CsAg2F3 (Immm, No. 71); DFT (PBEsol); frequency of the lowest Γ-point optical mode (negative values denote imaginary frequencies): 36.05 cm^-1